Relaxed structures from a DFT study of an O vacancy near the interface of HfO2 on Ga-terminated GaAs(001)

They can include metastable forms and reference structures, such as a clean host or a free molecule. Learned potentials proposed many of the starting structures, and made any amorphous part.

A periodic cell (As40Ga48H2Hf38O86, charge +2), relaxed in HSE06:
214
Lattice="11.3358 0 0 0 11.3358 0 0.2078 -0.655 27.7449" pbc="T T T"
Ga 5.544 8.297 0.246
Ga 3.362 10.86 0.295
Ga 8.303 0.286 0.36
Ga 11.226 2.899 0.413
Ga 5.919 2.68 0.453
Ga 2.583 5.566 0.459
Ga 8.75 5.27 0.592
Ga 0.414 8.111 0.566
As 7.205 9.713 1.567
As 4.361 1.277 1.691
As 4.27 6.858 1.749
As 9.99 1.312 1.792
As 10.023 6.942 1.82
As 1.671 9.765 1.784
As 1.43 4.046 1.889
As 7.199 4.076 1.95
Ga 0.15 11.184 3.136
Ga 5.812 11.151 3.097
Ga 2.953 2.639 3.205
Ga 5.75 5.565 3.232
Ga 8.605 8.428 3.161
Ga 8.641 2.66 3.33
Ga 0.059 5.516 3.301
Ga 2.936 8.3 3.258
As 7.184 1.21 4.612
As 1.52 1.25 4.603
As 4.358 4.096 4.606
As 7.198 6.987 4.591
As 4.383 9.771 4.573
As 10.059 9.796 4.576
As 10.011 4.107 4.711
As 1.518 6.918 4.668
Ga 5.796 2.682 6.022
Ga 0.109 8.376 6.044
Ga 5.781 8.382 6.029
Ga 2.951 11.169 6.02
Ga 8.638 11.186 6.036
Ga 0.129 2.672 6.058
Ga 2.955 5.509 6.059
Ga 8.576 5.552 6.064
As 4.374 1.27 7.412
As 1.543 4.091 7.447
As 10.017 6.965 7.442
As 7.201 9.787 7.432
As 10.039 1.273 7.468
As 7.185 4.111 7.478
As 4.37 6.958 7.452
As 1.53 9.779 7.472
Ga 5.792 -0.122 8.848
Ga 2.999 2.704 8.836
Ga 0.109 5.524 8.821
Ga 8.596 8.377 8.85
Ga 0.112 -0.134 8.906
Ga 8.632 2.696 8.9
Ga 5.778 5.556 8.898
Ga 2.952 8.362 8.902
As 1.602 1.308 10.247
As 7.195 1.27 10.297
As 4.362 4.123 10.294
As 10.052 4.156 10.292
As 1.522 6.885 10.262
As 7.192 7.006 10.302
As 4.397 9.811 10.288
As 9.965 9.789 10.278
Ga 0.245 2.772 11.63
Ga 11.377 8.299 11.585
Ga 3.004 -0.08 11.696
Ga 5.797 2.717 11.693
Ga 2.93 5.5 11.746
Ga 8.628 5.604 11.69
Ga 8.52 -0.196 11.773
Ga 5.803 8.439 11.758
As 10.132 1.319 12.885
As 1.533 9.702 12.864
As 7.199 4.214 13.101
As 4.368 6.984 13.081
As 4.409 1.353 13.178
As 9.983 6.994 13.167
As 1.561 4.083 13.257
As 7.108 9.777 13.352
Ga 11.212 10.885 14.094
Ga 8.644 2.635 14.201
Ga 2.784 8.279 14.384
Ga 5.615 5.463 14.496
Ga 0.306 5.807 14.466
Ga 6.043 0.297 14.673
Ga 3.296 2.957 14.662
Ga 8.748 8.485 14.715
O 7.598 1.294 14.876
O 9.875 9.931 14.977
O 1.605 7.011 15.073
O 4.316 4.373 15.325
H 3.303 9.293 15.478
O 0.603 -0.115 15.773
O 9.11 2.967 15.998
O 3.162 2.004 16.207
O 11.167 5.409 16.24
O 5.971 6.056 16.221
O 8.244 7.792 16.406
O 5.879 0.765 16.493
O 10.872 8.096 16.562
O 5.523 9.035 16.729
Hf 7.877 1.461 16.944
Hf 10.514 10.191 16.973
Hf 1.693 0.912 17.086
Hf 1.341 6.982 17.131
O 3.418 7.228 17.079
O 8.804 -0.188 17.203
O 0.802 2.762 17.16
Hf 10.439 3.825 17.249
Hf 4.229 5.258 17.244
O 3.376 -0.208 17.331
Hf 6.466 7.565 17.483
O 2.205 5.148 17.627
Hf 3.767 9.207 17.658
O 1.657 8.975 17.782
Hf 4.622 1.453 17.939
Hf 9.703 7.383 17.984
O 11.411 0.266 18.236
O 4.077 3.502 18.29
O 9.262 5.331 18.252
O 6.618 2.136 18.478
O 9.23 2.332 18.529
O 5.281 6.153 18.72
O 10.32 9.193 18.805
Hf 1.991 3.58 18.856
O 0.168 6.907 18.927
O 7.896 7.915 18.978
O 2.407 1.576 19.059
O 11.279 3.875 19.197
O 4.905 8.605 19.289
O 4.999 0.229 19.433
Hf 0.909 9.046 19.683
Hf 10.623 1.203 19.852
O 2.464 7.419 20.035
Hf 9.648 4.77 20.131
O 2.7 10.168 20.108
Hf 7.689 2.217 20.174
O 8.877 0.521 20.458
Hf 4.412 6.875 20.478
O 2.302 4.661 20.579
O 7.688 4.226 20.717
Hf 4.85 10.129 20.748
O 0.215 10.803 20.718
Hf 7.957 8.203 20.939
O 9.69 2.853 21.046
O 9.199 6.552 21.077
Hf 2.276 0.503 21.178
O 0.715 1.914 21.217
O 6.376 6.986 21.186
O 6.744 9.806 21.436
O 5.053 4.926 21.474
Hf 1.38 6.451 21.453
O 0.396 8.239 21.546
O 6.8 1.298 21.65
O 11.122 5.141 21.562
O 3.448 2.229 21.821
O 9.215 9.541 21.764
O 4.317 8.431 21.885
O 4.11 -0.042 22.203
Hf 3.373 4.131 22.249
Hf 6.845 5.333 22.178
Hf 8.034 -0.155 22.281
O 3.134 6.316 22.414
Hf 11.154 3.255 22.463
Hf 11.059 9.951 22.654
O 1.571 -0.511 22.824
Hf 10.001 6.423 23.107
O 7.942 6.884 23.147
O 9.906 0.319 23.247
O 1.609 3.869 23.24
Hf 4.499 1.452 23.538
O 9.619 4.395 23.456
O 0.632 6.435 23.566
O 6.218 2.475 23.822
Hf 3.953 7.853 23.76
O 10.162 8.416 23.84
O 3.902 3.498 24.211
O 6.241 5.236 24.191
O 7.393 -0.273 24.293
O 11.219 2.544 24.342
O 4.156 9.805 24.42
O 2.68 1.228 24.543
O 5.859 8.067 24.46
O 2.131 8.382 24.558
Hf 2.266 10.488 24.825
O 11.441 10.354 24.878
O 3.513 6.204 25.091
Hf 7.363 6.824 25.124
Hf 10.455 0.846 25.216
Hf 1.889 3.028 25.151
O 9.382 6.158 25.21
O 5.24 0.526 25.312
Hf 6.992 1.641 25.366
Hf 1.501 6.616 25.415
Hf 5.945 9.92 25.364
O 8.947 2.252 25.464
Hf 9.997 4.161 25.519
O 0.604 4.696 25.634
Hf 4.908 4.652 25.659
Hf 9.98 8.959 25.699
O 7.95 8.62 25.906
O 9.569 -0.531 26.537
O 0.631 1.699 26.456
O 11.38 7.848 26.54
O 5.957 3.059 26.584
O 3.171 3.946 26.625
O 6.041 6.277 26.643
O 2.46 10.616 26.72
H 8.326 4.889 26.853
O 5.056 9.233 27.164
O 7.18 0.689 27.327
O 10.269 3.568 27.526
O 1.877 6.35 27.484

A periodic cell (As40Ga48H2Hf38O86, charge +1, net moment 1 μB), relaxed in HSE06:
214
Lattice="11.3358 0 0 0 11.3358 0 0.2078 -0.655 27.7449" pbc="T T T"
Ga 5.539 8.282 0.238
Ga 3.355 10.859 0.303
Ga 8.33 0.257 0.371
Ga 5.952 2.674 0.375
Ga 11.223 2.964 0.417
Ga 2.592 5.558 0.457
Ga 8.758 5.338 0.632
Ga 0.425 8.117 0.564
As 7.202 9.708 1.577
As 4.384 1.296 1.664
As 9.997 1.345 1.788
As 4.276 6.855 1.757
As 1.671 9.773 1.797
As 1.442 4.065 1.917
As 7.202 4.072 1.927
As 10.047 6.98 1.87
Ga 0.151 11.213 3.126
Ga 5.815 11.166 3.082
Ga 2.978 2.649 3.192
Ga 5.765 5.557 3.222
Ga 8.611 8.455 3.18
Ga 8.641 2.676 3.321
Ga 0.078 5.537 3.321
Ga 2.944 8.307 3.258
As 7.188 1.223 4.61
As 1.536 1.264 4.598
As 4.37 4.105 4.611
As 7.204 6.99 4.592
As 4.39 9.785 4.57
As 10.066 9.827 4.586
As 10.015 4.119 4.712
As 1.532 6.937 4.687
Ga 8.639 -0.13 6.039
Ga 0.138 2.683 6.049
Ga 5.804 2.691 6.021
Ga 0.113 8.396 6.045
Ga 5.787 8.39 6.021
Ga 2.956 11.179 6.015
Ga 2.967 5.518 6.063
Ga 8.582 5.561 6.063
As 4.379 1.279 7.412
As 1.547 4.1 7.447
As 10.021 6.978 7.442
As 7.204 9.797 7.431
As 10.046 1.289 7.469
As 7.191 4.121 7.481
As 4.378 6.97 7.455
As 1.535 9.794 7.476
Ga 5.794 -0.114 8.847
Ga 3.002 2.711 8.833
Ga 0.112 5.533 8.819
Ga 8.597 8.386 8.848
Ga 0.114 -0.123 8.905
Ga 8.638 2.707 8.901
Ga 5.784 5.566 8.897
Ga 2.954 8.371 8.901
As 1.604 1.317 10.246
As 7.199 1.279 10.296
As 4.364 4.134 10.29
As 10.054 4.167 10.294
As 1.523 6.894 10.262
As 7.196 7.014 10.302
As 4.399 9.819 10.288
As 9.967 9.797 10.277
Ga 0.247 2.78 11.628
Ga 11.374 8.306 11.588
Ga 3 -0.074 11.694
Ga 5.799 2.728 11.688
Ga 2.931 5.508 11.744
Ga 8.63 5.613 11.693
Ga 8.519 -0.192 11.773
Ga 5.802 8.444 11.756
As 10.133 1.323 12.88
As 1.532 9.705 12.865
As 7.195 4.226 13.103
As 4.365 6.993 13.079
As 4.408 1.363 13.164
As 9.98 7.002 13.173
As 1.561 4.092 13.252
As 7.11 9.775 13.35
Ga 11.202 10.881 14.091
Ga 8.643 2.642 14.193
Ga 2.785 8.287 14.394
Ga 5.612 5.479 14.504
Ga 0.306 5.814 14.469
Ga 6.041 0.3 14.651
Ga 3.295 2.965 14.654
Ga 8.737 8.481 14.738
O 7.6 1.294 14.854
O 9.867 9.928 14.972
O 1.607 7.014 15.075
O 4.313 4.381 15.316
H 3.314 9.295 15.476
O 0.591 -0.119 15.765
O 9.106 2.968 15.986
O 3.159 2.001 16.186
O 11.163 5.404 16.231
O 5.955 6.075 16.227
O 8.219 7.802 16.423
O 5.873 0.769 16.461
O 10.854 8.089 16.557
O 5.5 9.052 16.761
Hf 7.872 1.458 16.93
Hf 10.509 10.186 16.975
Hf 1.677 0.92 17.073
O 0.807 2.771 17.133
Hf 1.336 6.987 17.138
O 3.413 7.242 17.102
O 8.794 -0.192 17.183
Hf 10.439 3.818 17.245
Hf 4.217 5.26 17.245
O 3.35 -0.21 17.28
Hf 6.43 7.575 17.52
O 2.197 5.15 17.633
Hf 3.752 9.228 17.712
O 1.639 8.98 17.78
Hf 4.608 1.431 17.91
Hf 9.687 7.378 17.991
O 11.395 0.279 18.221
O 4.072 3.49 18.27
O 9.273 5.321 18.252
O 6.604 2.116 18.459
O 9.224 2.335 18.51
O 5.269 6.119 18.728
O 10.313 9.19 18.799
Hf 2 3.575 18.864
O 0.161 6.905 18.916
O 2.409 1.568 19.038
O 7.885 7.889 18.993
O 11.282 3.842 19.191
O 4.991 0.125 19.332
O 4.914 8.555 19.296
Hf 0.898 9.034 19.69
Hf 10.631 1.203 19.858
O 2.453 7.408 20.033
Hf 7.689 2.208 20.145
Hf 9.656 4.748 20.135
O 2.7 10.156 20.083
O 8.878 0.513 20.421
Hf 4.398 6.837 20.497
O 2.319 4.647 20.58
O 7.693 4.21 20.711
Hf 4.845 10.108 20.742
O 0.214 10.797 20.706
O 9.692 2.836 21.05
Hf 7.942 8.154 20.965
O 9.222 6.534 21.059
Hf 2.272 0.484 21.199
O 0.721 1.903 21.228
O 6.356 6.94 21.188
O 6.734 9.764 21.393
O 6.755 1.244 21.548
O 5.051 4.877 21.492
Hf 1.382 6.434 21.459
O 0.387 8.224 21.544
O 11.137 5.119 21.55
O 9.203 9.521 21.736
O 3.443 2.199 21.829
O 4.3 8.419 21.876
Hf 8.001 -0.183 22.225
O 4.122 -0.054 22.185
Hf 6.839 5.291 22.19
Hf 3.37 4.087 22.279
O 3.141 6.298 22.404
Hf 11.153 3.244 22.488
Hf 11.034 9.943 22.655
O 1.568 10.791 22.813
Hf 10.005 6.427 23.095
O 7.931 6.888 23.113
O 9.858 0.317 23.185
O 1.613 3.829 23.265
O 9.626 4.422 23.46
Hf 4.535 1.411 23.578
O 0.638 6.421 23.558
O 6.305 2.364 23.781
Hf 3.916 7.856 23.758
O 10.147 8.408 23.818
O 7.294 -0.403 24.186
O 3.963 3.452 24.208
O 6.274 5.197 24.198
O 11.175 2.531 24.348
O 5.817 8.044 24.448
O 4.103 9.815 24.428
O 2.686 1.2 24.557
O 2.098 8.378 24.567
O 11.376 10.35 24.841
Hf 2.188 10.494 24.849
O 3.51 6.192 25.07
Hf 7.343 6.83 25.106
Hf 10.269 0.851 25.157
Hf 1.85 2.971 25.202
O 9.375 6.211 25.199
O 5.264 0.52 25.349
Hf 7.146 1.519 25.303
Hf 1.518 6.59 25.418
Hf 5.894 9.904 25.357
O 8.935 2.493 25.616
Hf 10.008 4.218 25.552
O 0.645 4.694 25.64
Hf 4.94 4.592 25.664
Hf 9.968 8.92 25.698
O 7.922 8.613 25.904
O 0.638 1.78 26.491
O 5.995 3.046 26.543
O 11.382 7.827 26.547
O 9.619 -0.611 26.597
O 3.188 3.928 26.636
O 6.035 6.274 26.635
O 2.43 10.597 26.742
H 8.344 5.051 26.934
O 5.027 9.211 27.183
O 7.221 0.658 27.306
O 1.897 6.357 27.496
O 10.332 3.708 27.59

A periodic cell (As40Ga48H2Hf38O86), relaxed in HSE06:
214
Lattice="11.3358 0 0 0 11.3358 0 0.2078 -0.655 27.7449" pbc="T T T"
Ga 8.297 0.376 0.248
Ga 5.539 8.294 0.224
Ga 3.401 10.862 0.221
Ga 11.053 3.027 0.348
Ga 5.931 2.701 0.43
Ga 2.51 5.542 0.456
Ga 0.415 8.158 0.58
Ga 8.715 5.553 0.654
As 7.198 9.773 1.533
As 4.37 1.291 1.662
As 4.219 6.877 1.742
As 9.94 1.373 1.757
As 1.687 9.829 1.758
As 1.338 4.052 1.884
As 7.19 4.169 1.91
As 10.119 7.013 1.966
Ga 2.928 2.661 3.15
Ga 0.137 11.247 3.084
Ga 5.813 11.174 3.075
Ga 5.721 5.6 3.208
Ga 2.923 8.341 3.239
Ga 8.603 8.511 3.152
Ga 8.595 2.732 3.286
Ga 0.1 5.549 3.376
As 1.506 1.287 4.585
As 7.166 1.262 4.598
As 4.326 4.127 4.584
As 7.178 7.037 4.569
As 4.372 9.807 4.567
As 10.055 9.871 4.574
As 9.986 4.134 4.715
As 1.544 6.973 4.712
Ga 2.931 -0.137 6.001
Ga 8.623 -0.09 6.025
Ga 0.111 2.702 6.046
Ga 5.765 2.717 6
Ga 8.548 5.595 6.042
Ga 0.089 8.425 6.037
Ga 5.77 8.417 6.016
Ga 2.965 5.541 6.072
As 4.35 1.3 7.403
As 1.527 4.12 7.443
As 9.994 7.002 7.43
As 7.188 9.828 7.423
As 10.027 1.311 7.475
As 7.16 4.147 7.466
As 4.374 6.992 7.465
As 1.512 9.819 7.475
Ga 5.769 -0.091 8.837
Ga 2.975 2.726 8.833
Ga 0.084 5.553 8.806
Ga 8.575 8.408 8.843
Ga 0.091 -0.103 8.912
Ga 8.61 2.734 8.89
Ga 5.768 5.583 8.907
Ga 2.933 8.39 8.894
As 1.499 6.908 10.249
As 1.58 1.335 10.259
As 7.174 1.301 10.289
As 4.341 4.144 10.291
As 10.032 4.185 10.29
As 7.188 7.027 10.31
As 4.376 9.839 10.282
As 9.939 9.816 10.281
Ga 0.216 2.799 11.641
Ga 11.353 8.317 11.579
Ga 2.978 -0.064 11.705
Ga 5.78 2.744 11.693
Ga 2.896 5.513 11.738
Ga 8.618 5.62 11.71
Ga 5.778 8.457 11.746
Ga 8.486 -0.169 11.777
As 10.097 1.345 12.894
As 1.509 9.702 12.864
As 4.343 6.992 13.048
As 7.183 4.225 13.12
As 4.388 1.383 13.171
As 9.972 7.019 13.179
As 1.524 4.116 13.267
As 7.064 9.799 13.348
Ga 11.167 10.88 14.073
Ga 8.61 2.635 14.251
Ga 2.795 8.295 14.39
Ga 5.585 5.495 14.494
Ga 0.282 5.842 14.519
Ga 6.013 0.332 14.682
Ga 3.275 2.993 14.659
Ga 8.698 8.501 14.714
O 7.595 1.271 14.912
O 9.818 9.952 14.958
O 1.654 6.982 15.089
O 4.301 4.397 15.32
H 3.375 9.274 15.443
O 0.559 -0.119 15.74
O 9.051 2.972 16.045
O 3.126 2.017 16.175
O 5.943 6.102 16.203
O 11.097 5.436 16.27
O 8.224 7.808 16.395
O 5.826 0.836 16.482
O 10.913 8.122 16.512
O 5.496 9.12 16.868
Hf 1.653 0.923 17.034
Hf 7.832 1.454 17.017
Hf 10.477 10.19 16.96
O 0.785 2.778 17.13
O 3.317 -0.214 17.204
O 8.756 -0.196 17.206
Hf 1.426 7.027 17.151
O 3.489 7.273 17.198
Hf 10.412 3.819 17.286
Hf 4.237 5.261 17.272
Hf 6.402 7.579 17.528
O 2.21 5.151 17.633
O 1.702 8.991 17.805
Hf 9.733 7.336 17.907
Hf 3.797 9.327 17.916
Hf 4.555 1.377 17.959
O 11.366 0.294 18.191
O 4.07 3.469 18.265
O 9.271 5.311 18.305
O 6.547 1.963 18.63
O 9.158 2.324 18.562
O 5.349 6.054 18.734
Hf 1.991 3.56 18.849
O 10.305 9.161 18.751
O 0.216 6.944 18.873
O 7.921 7.81 18.93
O 2.458 1.534 18.986
O 4.91 -0.163 19.21
O 11.263 3.834 19.197
O 5.042 8.446 19.388
Hf 0.884 8.96 19.679
Hf 10.59 1.124 19.867
O 2.551 7.328 20.078
O 2.723 10.061 20.065
Hf 9.612 4.708 20.188
Hf 7.652 2.114 20.297
O 8.829 0.446 20.449
O 2.3 4.586 20.584
Hf 4.529 6.737 20.561
O 0.221 10.729 20.668
O 7.708 4.109 20.821
Hf 4.881 9.981 20.825
Hf 7.925 8.053 20.877
O 0.765 1.838 21.137
O 9.717 2.744 21.054
O 9.267 6.535 21.091
Hf 2.311 0.433 21.152
O 6.458 6.786 21.349
O 6.781 9.696 21.335
O 5.058 4.749 21.359
O 11.174 5.083 21.515
Hf 1.458 6.389 21.495
O 0.449 8.173 21.536
O 3.528 2.173 21.698
O 9.249 9.399 21.672
O 6.723 1.139 21.796
O 4.399 8.325 21.977
O 4.136 -0.086 22.168
Hf 3.401 4.048 22.243
Hf 8.077 -0.366 22.305
Hf 11.212 3.175 22.425
Hf 6.728 4.969 22.444
O 3.228 6.198 22.451
Hf 11.08 9.859 22.64
O 1.605 10.763 22.767
Hf 10.035 6.354 23.09
O 9.941 0.229 23.16
O 1.642 3.743 23.22
O 7.969 6.361 23.339
Hf 4.73 1.472 23.395
O 9.76 4.316 23.386
O 0.698 6.389 23.521
O 6.391 2.994 23.574
O 10.149 8.339 23.771
Hf 4.146 7.657 23.878
O 5.657 5.566 24.104
O 7.673 10.25 24.113
O 3.924 3.404 24.205
O 11.216 2.401 24.287
O 4.337 9.761 24.436
O 2.895 1.133 24.476
O 2.278 8.311 24.53
O 6.013 7.965 24.638
Hf 2.401 10.401 24.719
O 5.865 0.683 24.849
O 11.485 10.267 24.801
Hf 10.472 0.727 25.143
Hf 1.91 2.926 25.134
O 3.367 6.144 25.235
O 9.671 6.192 25.242
Hf 7.176 2.317 25.32
Hf 7.458 6.468 25.317
Hf 6.152 9.841 25.297
Hf 9.973 4.112 25.413
Hf 1.404 6.586 25.42
O 7.878 4.273 25.492
O 0.688 4.605 25.583
Hf 4.761 4.687 25.703
Hf 9.909 8.815 25.658
O 8.036 8.287 26.135
O 0.542 1.717 26.465
O 9.564 10.683 26.489
O 5.766 3.07 26.635
O 11.425 7.915 26.564
O 2.525 10.629 26.626
O 3.091 3.855 26.659
O 5.892 6.19 26.718
O 7.312 0.933 27.209
O 5.109 9.257 27.182
H 8.232 5.932 27.44
O 10.052 3.702 27.478
O 1.794 6.316 27.518
